Computed values

titanium nitride (Ti₄N₃) [I4/mmm], under an applied pressure of 10 GPa by DFT-r2SCAN => D(E) averaged from about 0.2 eV below to about 0.2 eV above E_F 0.510 states/eV per atom
hafnium tin manganese nitride (HfSnMnN) [Cmcm] by rVV10 => D(E) averaged from about 0.2 eV below to about 0.2 eV above E_F 0.874 states/eV per atom
MnAu2 [I4/mmm] by DFT-HSE06 => D(E) averaged from about 0.2 eV below to about 0.2 eV above E_F 0.307 states/eV per atom, spin polarization near E_F -22.64 %, polycrystalline shear modulus in the Voigt-Reuss-Hill approximation 25.99 GPa, E_Hill 72.55 GPa, elastic stiffness constant C11 118.8 GPa, elastic stiffness constant C12 115.4 GPa
Hf2Zr3N4 [P-3m1], at 3 GPa by DFT-r2SCAN => D(E) averaged from about 0.2 eV below to about 0.2 eV above E_F 0.379 states/eV per atom
SnMoS₂Se₂ [Pm] by DFT-r2SCAN => D(E) averaged from about 0.2 eV below to about 0.2 eV above E_F 0.291 states/eV per atom
titanium tantalum cobalt silicide (TiTaCoSi₂) [I-4m2] by MS0 => D(E) averaged from about 0.2 eV below to about 0.2 eV above E_F 0.599 states/eV per atom, spin polarization near E_F 22.51 %, largest local magnetic moment (spin contribution) 1.433 μ_B
Hf₂TiSe₄Te₂ [C2/m] by HSE06+D3(BJ) => D(E) averaged from about 0.2 eV below to about 0.2 eV above E_F 0.108 states/eV per atom
Sc₅Ag₄Al intermetallic [P4/mmm] by r²SCAN+D3(BJ) => D(E) averaged from about 0.2 eV below to about 0.2 eV above E_F 0.652 states/eV per atom